{"formula": "tetragonal LaSr₃SbTe₃", "sg": "P4/mmm", "xc": "r²SCAN+rVV10", "magnetic moment per atom [μB per atom]": 0.0}
{"formula": "trigonal Cs₂O", "sg": "P-31m", "xc": "r²SCAN+rVV10", "density [g/cc]": 4.88, "decomposition energy ΔEd (compound minus competing phases) [meV atom⁻¹]": 87, "cohesive energy Ec [eV/atom]": 2.58, "experiment": "Cs2O (R-3m): cohesive energy = 723 kJ/mol (atomization energy of the solid, per formula unit); Cs2O (hexagonal, R-3m): density = 4.65 g/cm³ (298 K)"}
{"formula": "tetragonal Nb₂Sr₃O₇", "sg": "I4/mmm", "xc": "r²SCAN+rVV10", "maximum plasma frequency over all directions [eV]": 4.26, "range of the plasma energy ħω_p over all directions (highest minus lowest) [eV]": 3.49}
{"formula": "Au3TlSi", "sg": "P4/nmm", "xc": "r2SCAN", "atomic volume [Å³/atom]": 22}
{"formula": "Li2ZnGe3", "sg": "Pna21", "case": "compare: mixture", "xc": "PBEsol", "GGA-PBEsol atomic volume [Å³/atom]": 16.72, "energy of formation ΔEf (GGA-PBEsol) [eV/atom]": -0.221}
{"formula": "MgZrF6", "sg": "R-3", "xc": "r2SCAN", "theoretical energy band gap [eV]": 7.7}
{"formula": "rhombohedral AgYS₂", "sg": "R-3m", "xc": "r2SCAN", "DOS effective mass of electrons mde [m₀]": 2.83, "smallest principal value of the conduction-band effective mass tensor [m₀]": 0.89, "m*e along the heaviest axis [m₀]": 2.65, "energy separation to the next conduction band at the CBM [eV]": 1.28, "valence-band DOS effective mass [m₀]": 4.41, "hole effective mass in the lightest direction [m₀]": 0.56}
{"formula": "hexagonal CdCN₂", "sg": "P6₃/mmc", "case": "temperature: 300", "xc": "Boltzmann equation in PET-MAD (on a structure that the potential relaxed and DFT didn't)", "mean LTC at 300 K (phonon Boltzmann equation, machine-learned force field) [W m⁻¹ K⁻¹]": 5.40, "highest principal lattice thermal conductivity at 300 K from the Peierls–Boltzmann equation with a machine-learned force field [W m⁻¹ K⁻¹]": 6.00, "lattice contribution to the thermal conductivity at 300 K, minimized over direction (Boltzmann equation, ML interatomic potential) [W m⁻¹ K⁻¹]": 5.10, "κL anisotropy (max/min) at 300 K from the phonon BTE with an ML potential": 1.17, "isotropic average of κl at 300 K in the absence of isotopic disorder (MLFF-based Boltzmann transport calculation) [W m⁻¹ K⁻¹]": 5.50, "average phonon broadening relative to mode frequency at 300 K from the BTE with a machine-learning force field [%]": 4.2}
{"formula": "trigonal GaGeSbO₆", "sg": "P312", "xc": "HSE06", "E_f [eV/atom]": -1.6}
{"formula": "olivine-type Cd2GeO4", "sg": "Pnma", "xc": "r2SCAN", "magnetic moment per atom [μB per atom]": 0.0}
{"formula": "tetragonal V₃Sc₂Si₄", "sg": "P4₁2₁2", "xc": "r2SCAN", "maximum phonon frequency ω_max at the Gamma point (no NAC) [cm⁻¹]": 463, "lowest optical phonon frequency [cm⁻¹]": 109, "ν(Sc) for oscillation in unison with its own images [cm⁻¹]": 254}
{"formula": "cubic Bi₄SrTe₃", "sg": "Pm-3m", "xc": "r2SCAN", "magnetic moment per atom [μB per atom]": 0.0}
{"formula": "cubic AuAg₃S₂", "sg": "I4₁32", "xc": "r²SCAN, of the electrons alone, at long wavelengths", "refr. index": 3.240, "linear birefringence": 0.000}
{"formula": "orthorhombic Ni₉ZrMg₂B₆", "sg": "C222", "xc": "a learned potential, quasi-harmonic to first order, on a structure that the potential relaxed and DFT didn't", "average linear thermal expansion coefficient at 300 K (machine-learning potential) [ppm/K]": 9.4, "mean αL (ML potential, 300–1000 K) [ppm/K]": 10.9, "thermodynamic Grüneisen parameter at 300 K computed with a machine-learned interatomic potential": 1.72, "thermal pressure coefficient at 300 K from a machine-learning potential [MPa/K]": 5.73, "αa(300 K) from a machine-learned interatomic potential [ppm/K]": 9.5, "linear thermal expansion coefficient along the b axis at 300 K from a machine-learned potential [ppm/K]": 9.2}
{"formula": "tetragonal ZnBeRh₂", "sg": "P4/mmm", "xc": "PBEsol", "resistivity of a square wire of width 8 nm at 300 K [uOhm cm]": 15.2}
{"formula": "trigonal NbCa₂ON₂", "sg": "P-3m1", "xc": "r²SCAN+rVV10", "E_f [eV/atom]": -2.0}